Calculated properties

Crystal & Functional & Shortest bond from adsorbate O to surface Ru [Å] & Shortest bond from adsorbate C to surface Ru [Å] & O-C bond length within the adsorbate [Å] & Longest C-C bond length within the adsorbate [Å] \\
\hline
cyclic CH(O)CH2CH2CHCHCH adsorbed on the Ru(0001) surface & rev-vdW-DF2 & 2.11 & 2.15 & 1.45 & 1.53 \\